With r2SCAN, we obtain for the self-trapped-hole peroxide state (q = +2) in amorphous InGaZnO4 quenched at 3 K/ps (on atoms within a few Å of an O site at the top of the valence band, originally bonded to Ga at 1.86 Å, Zn at 2.01 Å, Ga at 2.08 Å, Zn at 2.16 Å, Fermi level at the conduction band minimum, against the perfect film) (remark: a learned potential made the glass; not checked against measurements, and a related check on crystals missed; one site in one model; includes a lasting rearrangement of the glass; the holes would rather be in the valence band) an E_form, charge state +2 of 3.02 eV.
Calculations on Mg-substituted m-phase ZrO2 (P21/c) with a Mg cation fraction of 3.12% and a compensating O-vacancy fraction of 1.56% (epitaxially strained to the (001) plane of the polar phase at -2% biaxial strain, in its own lowest-energy orientation, single Zr31MgO63 SQS) with PBEsol (remark: not checked against measurements) yield a ⟨ε^S⟩, static relative permittivity of 19.1, a strain-clamped static relative permittivity normal to the film, longest cell axis out of plane and unique twofold axis in plane of 16.4, a mean electronic dielectric constant of 5.25, a smallest principal component of the clamped static dielectric tensor of 16.2, an intermediate principal static κ at fixed strain of 20.2 and a largest principal low-frequency dielectric constant, clamped (fixed strain) of 20.9.
Calculations on a freestanding nanowire (growth direction [100], diameter 1.01 nm) of cubic molybdenum (Im-3m) (16 atoms per unit cell) with r2SCAN yield a mean relative bond-length change Δd/d_0 on relaxing the ideal bulk-truncated structure of -2.4 % and a greatest width of the nanowire between atomic centres of 8.9 Å.
With r2SCAN+rVV10//rev-vdW-DF2, we obtain for the reaction CH2CO* → CH2C* + O* on Si-terminated IrSi(011) (axes b < a < c) (remark: not checked against measurements) a Δ_rE for separately adsorbed species of 1.06 eV.